Simulation summary

[hybrid DFT (HSE06)] α-quartz SiO2 in P3221, vacancy of O, charge +1, spin 1/2, about C1 symmetry, nucleus: O with 2 Si at 1.61 to 1.62 Å, 1.62 Å from the atom with the most spin, the highest in isotropic coupling's size of 3 such (remark: this charge is never the stable one): net p spin on the atom (in its PAW sphere) = 0.036 electrons
[hybrid DFT (HSE06)] IGZO in P2/m, complex formed by a nitrogen-for-oxygen substitution and an aluminum-for-gallium substitution, Ga and Zn ordered in rows, charge +2, spin 1/2, on the O site with 2 Ga and 2 Zn at a mean 1.99 Å, about Cs symmetry, nucleus: O with 1 N at 1.37 Å, 1 Al at 2.04 Å and 1 In at 2.23 Å, 1.37 Å from the atom with the most spin: net p spin on the atom (in its PAW sphere) = 0.281 electrons
[hybrid DFT (HSE06)] θ-alumina in C2/m, fluorine-for-oxygen substitution, charge 0, spin 1/2, on the O site with 3 Al at a mean 1.79 Å, about Cs symmetry, nucleus: O with 3 Al at 1.75 to 1.87 Å, 1.75 Å from the atom with the most spin, mean of 2 alike (remark: this charge is never the stable one): net p spin on the atom (in its PAW sphere) = 0.027 electrons
[hybrid DFT (HSE06)] monoclinic HfO2 in P21/c, P on Hf's site, charge 0, spin 1/2, about C1 symmetry, nucleus: O with 3 Hf at 2.09 to 2.16 Å, 2.65 Å from the atom with the most spin (remark: this charge is never the stable one): net p spin on the atom (in its PAW sphere) = 0.031 electrons